Computed values

With HSE06 under pressure (with r²SCAN's cells and pressures), we obtain for ScAl3C3 [P63/mmc, No. 194] a dE_g/d ln V of the lowest direct gap (HSE06) of 0.12 eV.

With r²SCAN+U, we obtain for Cr2WO6 [P321] a calculated band gap of 2.1 eV.

Calculations on Zr6NS8O33F9 [P1, No. 1] with DFT-HSE06 yield a calculated band gap of 2.9 eV.

With r²SCAN+DMFT at 600 K with a fixed double counting, we obtain for Nb4VTe4 [Cm, No. 8] (double counting: fixed, bands: r2scan, kelvin: 600) a share of the density of states projected onto magnetic ions at the poorer gap edge in dynamical mean-field theory (0 if there is no gap or a wide band sets it) of 0.00 %.

With r²SCAN+U, we obtain for Ca2NiMoO6 [R3, No. 146] a magnetic moment of 0.0 μB/atom.

With DFT-r2SCAN, we obtain for SrZn2Te2O7 [C2, No. 5] a crystallographic density Dx of 5.15 g/cm^3 and an E_coh of 4.09 eV atom⁻¹.

With DFT-r2SCAN, we obtain for FeNiPd2As2 [P-4m2] an enthalpy of formation of -0.3 eV atom⁻¹.

With r²SCAN+rVV10, we obtain for Co2Au2Se5 [C2/m, No. 12] a site magnetic moment (max.) of 0.23 μB, a magnetic polarization J of 0.02 T and an unsigned degree of spin polarisation at EF of 34 %.

With r²SCAN+rVV10, we obtain for Y4As2Se3 [Immm, No. 71] a magnetic moment of 0.0 μB/atom.

Calculations on TaNbGe2As6 [C2/m, No. 12] with r²SCAN+rVV10 yield a V/N of 20 Å³ per atom.

Calculations on K2Ba2OTe2 [I4/mmm, No. 139] with DFT-r2SCAN yield a V/N of 36 Å³ per atom.

Calculations on Ti3NbFe8Sn4 [Pm-3m] with DFT-r2SCAN yield a shear modulus of 80 GPa and a Young's modulus of elasticity of 202 GPa.